{"compound": "Au₆Ga₂Sb", "space_group": "C2/m, No. 12", "system": "121Sb Mössbauer resonance", "method": "r²SCAN", "Sb Mössbauer shift δ (w.r.t. InSb) [mm/s]": -2.14, "Sb Mössbauer quadrupole coupling constant e²qQ [mm/s]": 7.48, "principal EFG component Vzz at the Sb site [×10²¹ V/m²]": -17.1, "EFG asymmetry parameter η at the Sb site": 0.05}
{"compound": "Fe₅GeB₂", "space_group": "I4/mcm, No. 140", "method": "r²SCAN", "elastic modulus c11 [GPa]": 335, "elastic modulus c12 [GPa]": 148, "elastic modulus c13 [GPa]": 135, "elastic modulus c33 [GPa]": 270, "elastic modulus c44 [GPa]": 145, "elastic modulus c66 [GPa]": 123}
{"compound": "CaMgCo₂Ge₂", "space_group": "P-3m1, No. 164", "method": "r²SCAN", "highest spin moment in any atom-centred sphere [Bohr magnetons]": 1.25}
{"compound": "Sc₃ZrGa₁₂", "space_group": "P4/mmm, No. 123", "method": "r²SCAN", "bare intraband plasma frequency ħω_p [eV]": 6.22, "minimum principal-axis bare plasma energy ħω_p,min [eV]": 6.09, "energy of the lowest plasmon mode [eV]": 14.74, "plasmonic quality factor −ε1/ε2 at 633 nm": 0.15, "total solar absorptance of an opaque surface [%]": 32, "fraction of daylight transmitted by a 10-nm-thick film [%]": 12}
{"compound": "TiCu₆Zn", "space_group": "C2/m, No. 12", "method": "r²SCAN", "Ti 3d orbital occupancy per atom": 3.1, "mean energy of the filled titanium 3d states measured from the Fermi level [eV]": -2.25, "Cu 3d orbital occupancy per atom": 9.7, "mean energy of the filled copper 3d states measured from the Fermi level [eV]": -3.36, "Zn 3d orbital occupancy per atom": 10, "mean energy of the filled zinc 3d states measured from the Fermi level [eV]": -7.62}
{"compound": "BeB12C2", "space_group": "R-3m", "method": "r²SCAN", "E_form [eV per atom]": -0.06}
{"compound": "Hf₂Pt₉Al", "space_group": "P4/mmm, No. 123", "method": "r²SCAN", "L* (CIELAB colour)": 80, "CIELAB a* (+ red, − green)": 0.00, "color parameter b*": -2, "chroma C*": 2}
{"compound": "CaCu₄P₂", "space_group": "P4₂/mnm, No. 136", "method": "r²SCAN", "L* (CIELAB colour)": 74, "CIELAB a* (+ red, − green)": -3, "color parameter b*": 2, "chroma C*": 4}
{"compound": "Sb₂O₅", "space_group": "C2/c, No. 15", "method": "r²SCAN", "shortest Sb–O bond length [Å]": 1.90}
{"compound": "CsPtS₂", "space_group": "Cmcm, No. 63", "method": "r2SCAN+rVV10", "electron effective mass mn* (density of states) [m_e]": 7.9, "conduction band effective density of states Nc at room temperature [cm⁻³]": 5.6e+20, "energy offset of the next same-spin conduction band [eV]": 0.00, "effective hole mass [m_e]": 0.97, "hole density-of-states effective mass [m_e]": 5.3, "hole effective density of states (Nv) at room temperature [cm⁻³]": 3.1e+20}
{"compound": "Ba₂NpHfO₆", "space_group": "C2/m, No. 12", "method": "r2SCAN+U", "average Bader charge of Ba [e]": 1.57, "average Bader charge of Np [e]": 2.47, "average Bader charge of Hf [e]": 2.68, "average Bader charge of O [e]": -1.38}
{"compound": "NH₄N₅", "space_group": "Pcca, No. 54", "method": "r2SCAN+rVV10", "effective mass of electrons [m_e]": 4.50}
{"compound": "RbHoSeS", "space_group": "R3m, No. 160", "method": "r2SCAN+rVV10 shifted to the HSE06 gap", "refractive index perpendicular to the c axis at 589 nm": 2.37, "refractive index along the c axis at 589 nm": 2.24}
{"compound": "Mg₂BiN", "space_group": "R-3m, No. 166", "method": "HSE06", "calculated electronic band gap Eg with SOC included [eV]": 0.00}
{"compound": "Na₃CoCr₃S₈", "space_group": "R-3m, No. 166", "method": "r²SCAN", "E_form [eV per atom]": -1.05}
{"compound": "TlCrCl₃", "space_group": "Pnma, No. 62", "method": "HSE06", "calculated min. direct gap [eV]": 2.69, "calculated electronic band gap Eg with SOC included [eV]": 2.65}